At the AM05 level, SnInPd₄Ca₂ (space group P3̄m1, no. 164) (remark: doubtful: it includes the strain energy of another functional's geometry) shows a heat of formation of -0.66 eV atom⁻¹.